Calculated properties

Within r2SCAN, Sn₃Pd₄ScBa₂ [P4̄m2] is found to have a shortest Pd–Sn bond length of 2.69 Å, a shortest Sc–Pd bond length of 2.77 Å and a shortest Ba–Sn bond length of 3.56 Å.
Zn₅Rh₆Ti [Cmmm] was studied in r2SCAN, where its per-atom electron population of the occupied Ti(3d) states equals 2.7, its occupied Ti 3d band center relative to the Fermi level equals -2.68 eV, its per-atom electron population of the occupied Rh(4d) states equals 8.6, its occupied Rh 4d band center relative to the Fermi level equals -2.25 eV, its per-atom electron population of the occupied Zn(3d) states equals 10 and its occupied Zn 3d band center relative to the Fermi level equals -6.84 eV.
Within r2SCAN, RbAlS₂O₈ [C2/m] is found to have an E(VB) − E(VB−1) of 0.19 eV.
CaI₂ [P3̄m1] was studied in r2SCAN + spin-orbit coupling, where its valence-band spin splitting Δv equals 0.00 meV, its valence-band spin-splitting coefficient α equals 0.00 eV Å, its CB spin splitting equals 0.00 meV and its conduction band spin splitting parameter αc equals 0.00 eV Å.
Within r2SCAN, AlFe₈TaZr₂ [R3m] is found to have a mean atomic volume of 13.9 Å^3/atom.
BaNi₃P₄O₁₄ [P2₁/c] was studied in r2SCAN+U, where its incompressibility equals 98 GPa.
Within r2SCAN, Al₄Ag₄Ca [I4/m] is found to have an EFG Vzz (Al) of -1.92 ×10²¹ V/m², a (Vxx − Vyy)/Vzz at the Al site of 0.06, a magnitude of the Al quadrupole coupling constant of 6.80 MHz and a highest ν_NQR(Al) of 2.04 MHz.
Within r2SCAN, NpCuSrS₃ [Cmcm] is found to have a μ_0M_s of 0.34 T.
Sr2EuI6 [C2/m] was studied in r2SCAN+rVV10, where its magnetic moment at the Eu site equals 6.93 μB.
C₁₃H₁₀N₂O₃ [P1̄] was studied in r2SCAN+rVV10, where its mean atomic volume equals 9.4 Å^3/atom.
C15H14Br2N2O3 [P-1] was studied in r2SCAN+rVV10, where its mean Bader charge on carbon atoms equals 0.20 e, its mean Bader charge on hydrogen atoms equals 0.18 e, its mean Bader charge on oxygen atoms equals -1.21 e, its mean Bader charge on nitrogen atoms equals -0.85 e and its mean Bader charge on bromine atoms equals -0.08 e.
MgV₂O₁₀P₂ [P1] was studied in r2SCAN+U, where its μ_0M_s equals 0.14 T.
Within r2SCAN, Yb₂O₅C [Cmcm] is found to have a shortest C–O bond length of 1.27 Å and a shortest Yb–O bond length of 2.22 Å.
SnPtLaSi [P2₁/m] was studied in r2SCAN, where its per-atom electron population of the occupied La(5d) states equals 2.2, its occupied La 5d band center relative to the Fermi level equals -2.64 eV, its per-atom electron population of the occupied La(4f) states equals 0.2, its occupied La 4f band center relative to the Fermi level equals -1.82 eV, its per-atom electron population of the occupied Pt(5d) states equals 8.9 and its occupied Pt 5d band center relative to the Fermi level equals -4.35 eV.
Within r2SCAN, GaFeMn [P6₃/mmc] (remark: metallic, and in good metals electrons carry most of the heat) is found to have a bulk-to-shear modulus ratio of 1.84, a compressional wave velocity of 5.81 km s⁻¹, a shear sound velocity of 3.26 km s⁻¹, a mean sound velocity vm of 3.63 km s⁻¹, a θD of 456 K and a minimum lattice thermal conductivity of 1.2 W m⁻¹ K⁻¹.
MoBi₆O₁₂ [R3̄] was studied in GW (G0W0@r2SCAN), where its calculated band gap Eg equals 2.85 eV.